First-principles data

We ran LAK on r²SCAN geometries on a Zn atom (bonded to 4 O; 3.70 Å from the defect) at interstitial H (charge -1; as a hydroxyl; nearest metals In at 2.6 Å, Zn at 2.6 Å, Ga at 3.0 Å, Ga at 3.0 Å and Ga at 3.1 Å) in reduced-density amorphous InGaZnO$_4$ (ρ = 5.24 g cm⁻³) (remark: such values missed their lab check; a learned potential made the glass; metals trap two of the electrons, and in HSE06 such forms are almost never as stable as charge +1) and found that its quadrupole coupling C_Q of ⁶⁷Zn is 25.9 MHz.